{"formula": "Cs3LaI4Br2", "sg": "P21/c", "xc": "r2SCAN+rVV10", "magnetic moment per atom [Bohr magnetons per atom]": 0.00}
{"formula": "KNaLi2(CO3)2", "sg": "P-3", "xc": "r2SCAN+rVV10", "calculated energy gap [eV]": 4.91}
{"formula": "Th4Si3Te2", "sg": "P-6m2", "xc": "r²SCAN", "modulus of rigidity (G) [GPa]": 38, "elastic modulus [GPa]": 99}
{"formula": "P2Te4O13", "sg": "P21/c", "xc": "r2SCAN+D4", "formation energy from the elements [eV atom⁻¹]": -1.58, "observed": "Te8O10(PO4)4 (phase not stated): formation enthalpy -5844 kJ/mol (298 K)"}